Formula, Symmetry, Theory, Result
MgCd2SeTe2, P3m1, PBE, formation energy per atom -0.7 eV/atom
HfZrSi2O8, P2, PBEsol, mean clamped-ion dielectric constant 4.058; directionally averaged long-wavelength refractive index 2.014